Task: estimate the HSE06 result for the point defect Co_i in 4H-silicon carbide in No. 186 (in the lowest-energy configuration along its migration path) (remark: the supercell may bias an open shell's anisotropy; not checked against measurements).
Answer: lowest eigenvalue of the elastic dipole tensor in charge state 0 (positive for lattice expansion) 11.8 eV, intermediate principal elastic dipole component, charge 0 (sign convention: positive = expansive) 12.3 eV and highest principal component of the elastic dipole tensor, P_max (charge state 0, positive for expansion of the host) 13.6 eV